Calculated properties

HSE06-D3(BJ) on r²SCAN+rVV10 geometries gives a bilayer of GaSe-type Ga2SSe (Se-Ga-Ga-S from the bottom) on PtSe2 sliding from AbC AccA to AbC BaaB stacking (sites labeled bottom to top, uppercase for anions and lowercase for cations, strained to the same lattice parameter) (remark: not checked against measurements; rough at this method's coarser settings) a change in the electrostatic potential jump, upper minus lower vacuum of -90.5 mV and a switchable vertical polarization in 2D (half the absolute difference in areal dipole density between the two states) of 0.401 pC/m.
r²SCAN+rVV10 predicts that the AbBcBbA BcCaCcB to AbBcBbA CaAbAaC sliding transition of a parallel MoGe₂N₄ bilayer (sites labeled bottom to top, uppercase for anions and lowercase for cations) (remark: not checked against measurements) has a change in the electrostatic potential jump, upper minus lower vacuum of -240.5 mV, a switchable vertical polarization in 2D (half the absolute difference in areal dipole density between the two states) of 1.065 pC/m, a binding energy between the layers of 27.19 meV/Å^2, a sliding energy barrier of 17.86 meV per unit cell, an area-normalised energy barrier to interlayer sliding of 2.297 meV/Å^2 and an interlayer shear strength of 674 MPa.